Calculated properties

| compound | space group | case | method | remark | magnetic moment [μB per atom] |
|---|---|---|---|---|---|
| PdFeOTe | P4/nmm | (100) surface, 5.8 Å film | hybrid DFT (HSE06) | - | 0.90 |
| Fe3SnGe | - | (10-11) film, about 8 Å thick (on the ordered crystal's own axes), with Ru for the outermost Fe | hybrid DFT (HSE06) | - | 1.43 |
| Ta2W | - | (001)-oriented film, ≈10 Å thick, Ta → V substitution at the outermost Ta sites | DFT (r2SCAN) | - | 0.37 |
| Ca2CoMoO6 | I4/m | - | DFT (LDA) | - | 0.30 |
| MnRh2Al | Fm-3m | - | HISS | - | 1.21 |
| MnS5F | P1 | - | r²SCAN+rVV10 | doubtful: this method may have relaxed the cell to another structure than the given one | 0.68 |
| BaMnPtO6 | P312 | (11-20) facet, 10.2 Å thin film | TASK | - | 0.11 |
| CrMoPt6 | P-6m2 | - | LDA (VWN) | - | 0.34 |
| PrRuSi2 | P21/m | - | PBEsol+SOC | - | 0.51 |
| NpAs2 | P4/nmm | (100) surface, 9.8 Å film | DFT (LDA) | - | 0.94 |
| La2ZnRhO6 | P21/c | - | DFT (r2SCAN) | - | 0.10 |
| PdNi4Cu4 | I4/mmm | - | DFT (r2SCAN) | - | 0.24 |
| Fe4Ge | I4/m | (110) facet, 13.1 Å thin film | hybrid DFT (HSE06) | - | 2.25 |
| TaNbVWTe8 | Cm | - | r²SCAN+rVV10 | - | 0.16 |
| L21 Zr2TiAl | - | - | DFT (LDA) | - | 0.26 |
| MnFe3 | P4/mmm | (110) facet, 5.9 Å thin film | GAM | - | 2.92 |
| Sr2MnO3Cl | P4/nmm | (100) facet, 7.7 Å thin film | hybrid DFT (HSE06) | - | 0.57 |
| V3SeS3 | Cm | - | DFT (PBEsol) | - | 0.26 |
| Fe3Ga | - | (10-10)-oriented film, ≈13 Å thick, Fe → Ni substitution at the outermost Fe sites | DFT (PBEsol) | - | 1.47 |
| NdAlSi2 | P-3m1 | - | hybrid DFT (HSE06) | - | 0.78 |
| CePd2Al7In | Cm | - | DFT (PBEsol) | - | 0.06 |
| Fe2Hf3Si4 | C2/m | (010) facet, 3.9 Å thin film | HSEsol | - | 0.45 |
| AgCrTe2 | R-3m | (10-10) facet, 3.4 Å thin film | hybrid DFT (HSE06) | - | 0.75 |
| Ta2CrFe2Ru | C2/m | - | DFT (PBEsol) | - | 0.19 |